DFT results

PBEsol (partly with r2SCAN force constants) + T-matrix and Boltzmann transport run on ZnInGaO4 (space group R3m), As on In's site, ordered model, charge +2, no free-carrier scattering, 1e20 defects/cm³ (remark: the same calculation in r2SCAN missed its lab check on dopants that give free carriers; the defect's scattering is probably a little low; the real, disordered material conducts heat much less well) finished: in-plane (⊥ c) lattice thermal conductivity at room temperature = 21.8 W/m-K, κph(300 K) along c = 16.7 W/m-K